DFT results

orthorhombic YFeRu(011) surface in Imma, No. 74 | DFT (r2SCAN) | γ_surf 1.78 J m-2
rhombohedral Rb6Ba2CaI12(10-11) surface in R-3, No. 148 | DFT (r2SCAN) | γ_surf 0.14 J m-2
FeO2 in P42/mnm, (310) surface | DFT (r2SCAN) | γ_surf 0.60 J m-2
orthorhombic RbOCN(102) surface in Pbcm, No. 57 | r2SCAN+rVV10 | γ_surf 0.28 J m-2
orthorhombic NbMoO4(210) surface in Pca21, No. 29 | r2SCAN+U | γ_surf 1.38 J m-2
hexagonal YNi2Al3(0001) surface in P6/mmm, No. 191, spin-paired calculation | DFT (r2SCAN) | γ_surf 1.80 J m-2
FeNi2Zn in Fm-3m, (210) surface | DFT (r2SCAN) | γ_surf 2.12 J m-2
tetragonal MgV2Pd2(101) surface in I4/mmm, No. 139 | DFT (PBEsol) | γ_surf 1.87 J m-2
Mn4Si2B in I4/mmm, (110) surface | DFT (r2SCAN) | γ_surf 1.49 J m-2
tetragonal AgAs2P(211) surface in I-42d, No. 122 | r2SCAN+rVV10 (remark: may be polar) | γ_surf 0.52 J m-2
Hf3Cr3Si3H2 in Pmmn, (032) surface | DFT (r2SCAN) | γ_surf 1.68 J m-2
SrCu2Ni2F12 in Pn-3, (301) surface | r2SCAN+U (remark: may be polar) | γ_surf 0.79 J m-2